DFT results

formula, symmetry, case, theory, remark, result
cubic AlAs, -, -, HSE06, -, distance from Al to As (the 4 nearest As) 2.46 Å; stretching force constant between Al and As (the 4 nearest As) 5.9 eV/Å²
Al(CH3)2F on Al/Ir-terminated IrAl(110), -, -, optB88-vdW//rev-vdW-DF2, the same calculation in rev-vdW-DF2 missed its lab check on binding energies, harmonic free energy of adsorption at 10 Pa (200 °C) -0.55 eV; harmonic free energy of adsorption at 10 Pa (300 °C) -0.26 eV; harmonic free energy of adsorption at 10 Pa (400 °C) 0.03 eV
the reaction cyclo[C(C)CHCHCHCH]* → cyclo[C(C)CCHCHCH]* + H* on Ir(211), -, -, r2SCAN+rVV10//rev-vdW-DF2, not checked against measurements, reaction energy (each species adsorbed separately) -0.24 eV
bare amorphous InGaZnO4, -, "C atom (in C4H10Al; bonded to 3 H and C; C-C 1.53 Å) of reacted AlEt3 (split into C4H10Al (on O) and C2H5 (on Ga)), coverage 0.86 per nm²", HSE06 ΔSCF on r2SCAN+rVV10 geometries, "its lab check passed, but had no case like this; one small patch, and a learned potential made the glass; other products may be lower", "core-level C 1s binding energy (from the vacuum level of the adsorbate-free surface, calibrated to one measured line) 289.68 eV"
bare Cu(111), -, "ordered monolayer of the alcohol C8H18O (R-OH → RO* + ½ H2, R = octyl), 5.21 molecules per nm², 2 per cell", optB88-vdW on rev-vdW-DF2 geometries, not checked against measurements; noisy by about 0.05 eV, work function of the uncoated surface 5.08 eV
NiCl2(10-14), -, "reaction Ni* + Cl* + HCOOH(g) → Ni(HCOO)* + HCl(g) at a top Ni atom (originally bonded to 5 Cl), 1.44 nm² cell", rev-vdW-DF2//r2SCAN+rVV10, not checked against measurements, reaction energy of the ligand's uptake 0.49 eV
reaction MoH2(cyclo[CCHCHCHCH])(Cp)* → MoH2(Cp)* + cyclo[CCHCHCHCH]* on Mo(321), -, -, harmonic transition-state theory on rev-vdW-DF2, this method missed its lab check on barriers, "log10 of the forward rate constant in s⁻¹ (200 °C) 8.2; log10 of the forward rate constant in s⁻¹ (300 °C) 9.0; log10 of the forward rate constant in s⁻¹ (400 °C) 9.6; log10 of the backward rate constant in s⁻¹ (300 °C, per site at unit coverages) 5.1"
monoclinic (P21/c) ZrO2 with La on 3.12% and Ga on 3.12% of cation sites and compensating vacancies on 1.56% of O sites, -, "fully relaxed Zr30LaGaO63 supercell, one special quasi-random structure", r2SCAN, -, mean static permittivity (at fixed strain) 20.8; lowest principal static permittivity (at fixed strain) 17.6; middle principal static permittivity (at fixed strain) 21.8; highest principal static permittivity (at fixed strain) 23.0
"(2×2)-O/Ru(0001) (0.25 ML, hcp hollow)", -, "Si atom (bonded to 3 Cl and Si, and to O and Ru of the surface) of intact adsorbed Si2Cl6, adsorbate coverage of 0.99 per nm²", PBEsol ΔSCF on r2SCAN+rVV10 geometries, "not checked against measurements; at best metastable, as a reacted form is lower", "core-level Si 2p3/2 binding-energy shift (relative to Si bonded to 3 Cl and Si in gaseous Si2Cl6, after adding the adsorbate-free surface's work function) -2.42 eV"
zinc blende GaP, F-43m, "missing P atom (VP), charge 0, spin 1/2, about Cs symmetry, nucleus: Ga with 3 P at 2.38 to 2.48 Å, 3.64 Å from the atom with the most spin", PBEsol on HSE06 geometries, this charge is never the stable one, net spin on the atom (in its Voronoi cell) 0.126 electrons
amorphous In-Ga-Zn-O (In:Ga:Zn = 2:1:3), -, "Ga atom (bonded to 4 O at 1.79 to 1.93 Å), defect-free quenched configuration #2", LAK on r2SCAN geometries, such values missed their lab check; a learned potential made the glass, quadrupole coupling C_Q of ⁷¹Ga 18.4 MHz
B4 OZn, -, "substitutional Rh impurity at the Zn site (RhZn), net magnetization 2 μB (q = +1), 3 μB (q = 0)", DD-r2SCAN, "a lower electronic state was found; one vibration describes it poorly; such barriers missed their lab check, and real ones can be far lower", classical capture barrier from the configuration-coordinate curves (electron capture at charge +1) 0.05 eV; Marcus capture barrier (electron capture at charge +1) 0.00 eV; classical capture barrier from the configuration-coordinate curves (hole capture at charge 0) 0.09 eV; Marcus capture barrier (hole capture at charge 0) 0.00 eV